Calculated properties

crystal, space group, system, method, remark, result
ScInN2, R3m, -1% biaxial strain in the (0001) plane, PET-MAD-S 1.6+D3(BJ) (machine-learned potential), without LO-TO splitting, top optical phonon 593 cm⁻¹
GdY3O4F4, Cm, -, HSE, -, volume 13.3 Å³ per atom
Zr2MoCN, C2, -, HSE12s, -, volume 13.3 Å³ per atom
CoMn, P4/mmm, -, r²SCAN, -, volume 12.1 Å³ per atom
Y2Pd2CdHgGe4, C222, -, optPBE-vdW, -, computed band gap 0.00 eV
InAl2P3, Pmn2_1, -, GGA-PBEsol, without LO-TO splitting, top optical phonon 444 cm⁻¹
Cd2Zn3O5, Cm, +2.4% uniaxial strain along [100], PET-MAD-S 1.6 (machine-learned potential), without LO-TO splitting, top optical phonon 539 cm⁻¹
B5N2PAs2, Cm, -, GGA-PBEsol, -, energy of formation -0.11 eV per atom